Computed values

Q: What does r2SCAN give for an O atom (bonded to 2 Ga and 1 Zn; 3.10 Å from the defect) at an O vacancy (charge +2; the missing O was bonded to 1 In and 2 Ga; nearest metals Ga at 2.3 Å, Ga at 2.4 Å, In at 2.6 Å, Zn at 2.8 Å and Ga at 3.1 Å) in a-In–Ga–Zn–O with cation ratio In:Ga:Zn = 2:3:1 (remark: such values missed their lab check; a learned potential made the glass; includes a lasting rearrangement of the glass; the sign means little, as η is near 1)?
A: The ¹⁷O C_Q is -4.11 MHz and the asymmetry η$_{Q}$ of the quadrupole coupling tensor is 0.99.

Q: What does r2SCAN give for an O atom (bonded to 3 In and 1 Ga; 3.63 Å from the defect) at an O vacancy with one H 2.8 Å away (charge -1; as H on metal; the missing O was bonded to 2 In and 2 Ga; the metals nearest to the vacant site are In at 1.8 Å, Ga at 1.9 Å, In at 2.2 Å, Ga at 2.5 Å and Ga at 3.6 Å) in amorphous In-Ga-O with In:Ga = 2:1 (remark: such values missed their lab check; a learned potential made the glass; metals trap two of the electrons, and in HSE06 such forms are almost never as stable as charge +1; includes a lasting rearrangement of the glass; the sign means little, as η is near 1)?
A: The ¹⁷O C_Q is -3.67 MHz and the asymmetry η$_{Q}$ of the quadrupole coupling tensor is 0.93.

Q: What does HSE06 on r2SCAN geometries give for an O atom (bonded to 2 Ga and 1 Zn at 1.83 to 1.90 Å) in amorphous Ga-Zn oxide (Ga:Zn = 2:1) (defect-free, quenched sample 4) (remark: such values missed their lab check; a learned potential made the glass)?
A: The ¹⁷O C_Q is 5.09 MHz.

Q: What does HSE06 on r2SCAN geometries give for an O atom (bonded to 2 Ga; to 3 Ga without the defect; 3.03 Å from the defect) at interstitial H (charge +1; as a hydroxyl; nearest metals Ga at 2.4 Å, Ga at 2.5 Å, Ga at 2.9 Å, Ga at 3.0 Å and Ga at 3.0 Å) in amorphous Ga-Zn-O with Ga:Zn = 5:1 (remark: such values missed their lab check; a learned potential made the glass)?
A: The ¹⁷O C_Q is 5.48 MHz.

Task: estimate the r2SCAN result for an O atom (bonded to 3 In and 1 Zn at 2.10 to 2.22 Å) in a-In–Ga–Zn–O with cation ratio In:Ga:Zn = 2:1:2 (defect-free, melt-quenched sample 5) (remark: such values missed their lab check; a learned potential made the glass).
Answer: ¹⁷O C_Q -2.58 MHz and asymmetry η$_{Q}$ of the quadrupole coupling tensor 0.06

Q: What does HSE06 on r2SCAN geometries give for an O atom (bonded to 1 Ga and 3 Zn; 3.15 Å from the defect) at interstitial H (charge +1; as a hydroxyl; nearest metals Zn at 2.3 Å, Zn at 2.4 Å, Ga at 2.5 Å, Zn at 2.8 Å and Zn at 3.0 Å) in amorphous Ga-Zn-O with Ga:Zn = 1:2 (remark: such values missed their lab check; a learned potential made the glass)?
A: The ¹⁷O C_Q is 5.49 MHz.

Q: What does HSE06 on r2SCAN geometries give for an O atom (bonded to 4 In; 3.25 Å from the defect) at interstitial H (charge -1; as H on metal; nearest metals In at 1.8 Å, In at 2.0 Å, Zn at 2.9 Å, Zn at 3.1 Å and In at 3.4 Å) in amorphous In-Zn-O with In:Zn = 2:1 (remark: such values missed their lab check; a learned potential made the glass; usually not the lowest form at this charge; the sign means little, as η is near 1)?
A: The ¹⁷O C_Q is -2.38 MHz.

Task: estimate the r2SCAN result for an O atom (bonded to 1 In and 3 Ga at 1.88 to 2.53 Å) in amorphous In-Ga-O with In:Ga = 1:2 (defect-free, melt-quenched sample 8) (remark: such values missed their lab check; a learned potential made the glass).
Answer: ¹⁷O C_Q 3.48 MHz and asymmetry η$_{Q}$ of the quadrupole coupling tensor 0.47

Task: estimate the LAK on r2SCAN geometries result for an O atom (bonded to 2 In and 1 Ga; 3.18 Å from the defect) at an O vacancy holding one H (charge +1; as H on metal; the missing O was bonded to 4 In; nearest metals In at 2.0 Å, In at 2.2 Å, In at 2.2 Å, In at 2.3 Å and Ga at 3.3 Å) in a-In–Ga–Zn–O with cation ratio In:Ga:Zn = 3:2:1 (remark: such values missed their lab check; a learned potential made the glass).
Answer: ¹⁷O C_Q 4.44 MHz

Task: estimate the r2SCAN result for an O atom (bonded to 1 In and 2 Ga at 1.82 to 2.12 Å) in amorphous In-Ga-O with In:Ga = 1:5 (defect-free, melt-quenched sample 5) (remark: such values missed their lab check; a learned potential made the glass).
Answer: ¹⁷O C_Q 3.53 MHz and asymmetry η$_{Q}$ of the quadrupole coupling tensor 0.76

Task: estimate the r2SCAN result for an O atom (bonded to 4 Zn; 2.37 Å from the defect) at interstitial H (charge +1; as a hydroxyl; nearest metals Zn at 2.3 Å, Zn at 2.3 Å, Zn at 2.5 Å, Zn at 2.6 Å and Zn at 2.6 Å) in amorphous Ga-Zn-O with Ga:Zn = 1:5 (remark: such values missed their lab check; a learned potential made the glass).
Answer: ¹⁷O C_Q 2.86 MHz and asymmetry η$_{Q}$ of the quadrupole coupling tensor 0.81

Task: estimate the HSE06 on r2SCAN geometries result for an O atom (bonded to 3 Ga; 3.76 Å from the defect) at an O vacancy (charge +2; the missing O was bonded to 3 Ga; nearest metals Ga at 1.7 Å, Ga at 2.1 Å, Ga at 2.8 Å, Ga at 3.1 Å and Ga at 3.6 Å) in a-Ga$_{2}$O$_{3}$ (remark: such values missed their lab check; a learned potential made the glass; includes a lasting rearrangement of the glass).
Answer: ¹⁷O C_Q 5.33 MHz

Q: What does HSE06 on r2SCAN geometries give for an O atom (bonded to 2 In and 2 Zn; 3.77 Å from the defect) at an O vacancy (charge +2; the missing O was bonded to 1 In and 3 Zn; nearest metals Zn at 1.8 Å, Zn at 2.0 Å, Zn at 2.2 Å, In at 2.4 Å and Ga at 3.5 Å) in a-In–Ga–Zn–O with cation ratio In:Ga:Zn = 1:1:4 (remark: such values missed their lab check; a learned potential made the glass)?
A: The ¹⁷O C_Q is 2.76 MHz.

Q: What does LAK on r2SCAN geometries give for an O atom (bonded to 4 In; 2.94 Å from the defect) at an O vacancy holding one H (charge +1; as H on metal; the missing O was bonded to 4 In; nearest metals In at 2.0 Å, In at 2.3 Å, In at 2.5 Å, In at 2.9 Å and Zn at 3.4 Å) in amorphous In-Zn-O with In:Zn = 5:1 (remark: such values missed their lab check; a learned potential made the glass)?
A: The ¹⁷O C_Q is 2.17 MHz.

Task: estimate the LAK on r2SCAN geometries result for an O atom (bonded to 1 In, 1 Ga and 2 Zn; to 1 In, 1 Ga and 1 Zn without the defect; 3.34 Å from the defect) at interstitial H (charge -1; as a hydroxyl; nearest metals Ga at 2.6 Å, Ga at 2.7 Å, In at 2.7 Å, In at 2.8 Å and In at 3.2 Å) in a-In–Ga–Zn–O with cation ratio In:Ga:Zn = 3:1:1 (remark: such values missed their lab check; a learned potential made the glass; metals trap two of the electrons, and in HSE06 such forms are almost never as stable as charge +1).
Answer: ¹⁷O C_Q 3.49 MHz

Task: estimate the HSE06 on r2SCAN geometries result for an O atom (bonded to 1 In and 3 Zn; 3.59 Å from the defect) at an O vacancy with one H 3.7 Å away (charge +1; as H on metal; the missing O was bonded to 3 In and 1 Zn; the metals nearest to the vacant site are Zn at 1.6 Å, In at 2.1 Å, In at 2.6 Å, Zn at 3.0 Å and In at 3.0 Å) in a-In–Ga–Zn–O with cation ratio In:Ga:Zn = 5:1:3 (remark: such values missed their lab check; a learned potential made the glass).
Answer: ¹⁷O C_Q 3.01 MHz

Task: estimate the LAK on r2SCAN geometries result for an O atom (bonded to 4 Zn; 3.15 Å from the defect) at an O vacancy (charge +2; the missing O was bonded to 4 Zn; nearest metals Zn at 2.1 Å, Zn at 2.4 Å, Zn at 2.5 Å, Zn at 3.1 Å and Zn at 3.2 Å) in amorphous In-Zn-O with In:Zn = 1:5 (remark: such values missed their lab check; a learned potential made the glass; includes a lasting rearrangement of the glass).
Answer: ¹⁷O C_Q 2.23 MHz

Q: What does r2SCAN give for an O atom (bonded to 1 In and 2 Ga at 1.87 to 2.02 Å) in amorphous In-Ga-Zn oxide (In:Ga:Zn = 1:4:1) (defect-free, quenched sample 6) (remark: such values missed their lab check; a learned potential made the glass)?
A: The ¹⁷O C_Q is 6.26 MHz and the asymmetry η$_{Q}$ of the quadrupole coupling tensor is 0.47.

Q: What does HSE06 on r2SCAN geometries give for an O atom (bonded to 2 In and 2 Zn; 3.89 Å from the defect) at an O vacancy holding two H (charge +2; as one H on metal and a hydroxyl; the missing O was bonded to 3 In and 1 Zn; nearest metals Zn at 1.7 Å, In at 2.0 Å, In at 2.6 Å, In at 3.0 Å and In at 3.6 Å) in amorphous In-Zn-O with In:Zn = 1:3 (remark: such values missed their lab check; a learned potential made the glass)?
A: The ¹⁷O C_Q is 1.99 MHz.

Task: estimate the HSE06 on r2SCAN geometries result for an O atom (bonded to 1 Ga and 2 Zn; 3.31 Å from the defect) at interstitial H (charge -1; as a hydroxyl; nearest metals Zn at 2.4 Å, Ga at 2.4 Å, Zn at 2.5 Å, Zn at 2.6 Å and Ga at 2.6 Å) in a-In–Ga–Zn–O with cation ratio In:Ga:Zn = 1:3:6 (remark: such values missed their lab check; a learned potential made the glass; metals trap two of the electrons, and in HSE06 such forms are almost never as stable as charge +1; includes a lasting rearrangement of the glass).
Answer: ¹⁷O C_Q 4.26 MHz

Task: estimate the r2SCAN result for an O atom (bonded to 2 In and 2 Zn; 3.82 Å from the defect) at an O vacancy with one H 2.0 Å away (charge -1; as H on metal; the missing O was bonded to 3 In and 1 Zn; the metals nearest to the vacant site are Zn at 1.5 Å, In at 2.0 Å, In at 2.3 Å, In at 2.8 Å and In at 3.0 Å) in amorphous In-Zn-O with In:Zn = 1:1 (remark: such values missed their lab check; a learned potential made the glass; it may ionize in a larger cell; metals trap two of the electrons, and in HSE06 such forms are almost never as stable as charge +1).
Answer: ¹⁷O C_Q -3.47 MHz and asymmetry η$_{Q}$ of the quadrupole coupling tensor 0.48

Task: estimate the HSE06 on r2SCAN geometries result for an O atom (bonded to 3 In and 2 Ga at 2.00 to 2.59 Å) in amorphous In-Ga-O with In:Ga = 3:1 (defect-free, melt-quenched sample 7) (remark: such values missed their lab check; a learned potential made the glass).
Answer: ¹⁷O C_Q 2.36 MHz

Task: estimate the HSE06 on r2SCAN geometries result for an O atom (neighbours Ga at 1.89 Å (which has 3 O), In at 2.14 Å (5 O), In at 2.29 Å (5 O), In at 2.29 Å (6 O); 2.27 Å from the defect) at an O vacancy (charge 0; the missing O was bonded to 2 In and 1 Ga; nearest metals Ga at 1.5 Å, In at 1.6 Å, In at 2.3 Å, In at 3.2 Å and In at 3.5 Å) in a-In–Ga–Zn–O with cation ratio In:Ga:Zn = 10:1:1 (remark: such values missed their lab check; a learned potential made the glass).
Answer: ¹⁷O C_Q 3.18 MHz and asymmetry η$_{Q}$ of the quadrupole coupling tensor 0.58

Q: What does HSE06 on r2SCAN geometries give for an O atom (bonded to 2 Ga and 2 Zn; 3.10 Å from the defect) at an O vacancy (charge 0; the missing O was bonded to 2 In and 1 Ga; nearest metals In at 1.4 Å, In at 2.3 Å, Ga at 2.4 Å, In at 3.1 Å and Zn at 3.2 Å) in amorphous InGaZnO4 (cooled at 3 K/ps) (remark: such values missed their lab check; a learned potential made the glass)?
A: The ¹⁷O C_Q is 2.67 MHz.

Q: What does HSE06 on r2SCAN geometries give for an O atom (bonded to 1 In and 2 Ga; 2.02 Å from the defect) at interstitial H (charge +1; as a hydroxyl; nearest metals In at 2.5 Å, Ga at 2.7 Å, In at 2.7 Å, In at 2.8 Å and Ga at 2.9 Å) in amorphous In-Ga-O with In:Ga = 1:1 (remark: such values missed their lab check; a learned potential made the glass)?
A: The ¹⁷O C_Q is 4.30 MHz.

Task: estimate the r2SCAN result for an O atom (bonded to 2 Ga and 1 Zn at 1.84 to 2.03 Å) in amorphous Ga-Zn-O with Ga:Zn = 1:1 (defect-free, melt-quenched sample 5) (remark: such values missed their lab check; a learned potential made the glass).
Answer: ¹⁷O C_Q 4.33 MHz and asymmetry η$_{Q}$ of the quadrupole coupling tensor 0.01

Q: What does LAK on r2SCAN geometries give for an O atom (bonded to 2 In and 2 Zn; 3.27 Å from the defect) at interstitial H (charge -1; as H on metal; nearest metals Zn at 1.8 Å, In at 2.0 Å, In at 2.1 Å, Zn at 2.9 Å and Zn at 2.9 Å) in amorphous In-Zn-O with In:Zn = 1:2 (remark: such values missed their lab check; a learned potential made the glass; usually not the lowest form at this charge; includes a lasting rearrangement of the glass)?
A: The ¹⁷O C_Q is 1.64 MHz.